At the ωB97M-V/SMD//B3LYP-D4 level, the first intermediate in the aqueous cleavage of the Si-As bond of SiH2(OH)-AsH2 (a cluster model of arsenic-doped silicon) by OH⁻ (3 further explicit waters, etchant at 1 mol/L, associative path; at this point: adduct) shows a Si-As Wiberg bond order (bond to the leaving group) of 0.58, an intrinsic atomic orbital charge on the central Si of 1.16 e and an intrinsic atomic orbital charge on the leaving As of -0.43 e.
According to ωB97M-V/SMD//B3LYP-D4, the second intermediate in the aqueous oxidation of the Si-As bond of Si(OH)3-AsH2 (a cluster model of arsenic-doped silicon) by peracetic acid (3 further explicit waters, etchant at 1 mol/L, multistep oxidation; at this point: adduct after the oxidant has split) has a Si-As Wiberg bond order (bond to the leaving group) of 0.54, an intrinsic atomic orbital charge on the central Si of 1.72 e and an intrinsic atomic orbital charge on the leaving As of 0.80 e.